DFT results

AgPd5Sn2 (space group Pbam, No. 55) by r²SCAN → magnetic moment 0.00 μB per atom
Ga3Li3S4SiTe4 (space group P-4, No. 81) by r²SCAN → magnetic moment 0.00 μB per atom
Al3CuO6 (space group Cm, No. 8) by r²SCAN → magnetic moment 0.00 μB per atom
In4SbAs3 (space group Pmn21) by r2SCAN+rVV10 → magnetic moment 0.00 μB per atom